## MnBaAs (P4/nmm, No. 129)
GGA-PBEsol results
elastic constant C13: 14.56 GPa
elastic constant C33: 30.26 GPa
elastic constant C44: 5.36 GPa
largest spin moment on one atom: 1.904 μB
Poisson's ratio (Hill average): 0.280

## RbMg4SbBi2 (P4/mmm)
LDA results
elastic constant C13: 13.17 GPa
elastic constant C33: 39.96 GPa
elastic constant C44: 7.44 GPa
Poisson's ratio (Hill average): 0.285
longitudinal speed of sound in a polycrystal: 2.971 km/s
transverse speed of sound in a polycrystal: 1.628 km/s

## ordered YTe<sub>0.5</sub>S<sub>0.5</sub> (R-3m, No. 166)
GGA-PBEsol results
elastic constant C13: 60.27 GPa
elastic constant C33: 130.9 GPa
elastic constant C44: 63.18 GPa
Drude plasma energy (mean over directions): 2.445 eV
Drude plasma energy (in the basal plane): 2.837 eV
resistivity times mean free path, ρλ (mean over directions): 39.26 10⁻¹⁶ Ω m²

## MgBaTe<sub>2</sub> (R3m, No. 160)
GGA-PBEsol results
elastic constant C13: 23.71 GPa
elastic constant C33: 84.65 GPa
elastic constant C44: 22.92 GPa
Poisson's ratio (Hill average): 0.285
longitudinal speed of sound in a polycrystal: 3.513 km/s
transverse speed of sound in a polycrystal: 1.927 km/s

## ZnMgGe<sub>2</sub>P<sub>4</sub> (I-4, No. 82)
GGA-PBEsol results
elastic constant C13: 58.89 GPa
elastic constant C33: 106.1 GPa
elastic constant C44: 51.26 GPa
Poisson's ratio (Hill average): 0.281
longitudinal speed of sound in a polycrystal: 5.951 km/s
transverse speed of sound in a polycrystal: 3.283 km/s

## PdPtSc<sub>2</sub> (P4/mmm, No. 123)
HSE06 results
elastic constant C13: 113.8 GPa
elastic constant C33: 147.7 GPa
elastic constant C44: 47.93 GPa
Poisson's ratio (Hill average): 0.361
longitudinal speed of sound in a polycrystal: 4.490 km/s
transverse speed of sound in a polycrystal: 2.095 km/s

## ZnAuZr<sub>2</sub> (P4/mmm, No. 123)
GGA-PBEsol results
elastic constant C13: 123.4 GPa
elastic constant C33: 165.6 GPa
elastic constant C44: 67.94 GPa
Drude plasma energy (mean over directions): 5.129 eV
Drude plasma energy (in the basal plane): 5.374 eV
Drude plasma energy (along c): 4.599 eV

## ZnPt<sub>2</sub>Mo (P4/mmm, No. 123)
HSE06 results
elastic constant C13: 166.4 GPa
elastic constant C33: 317.6 GPa
elastic constant C44: 111.7 GPa
Poisson's ratio (Hill average): 0.290
longitudinal speed of sound in a polycrystal: 4.936 km/s
transverse speed of sound in a polycrystal: 2.686 km/s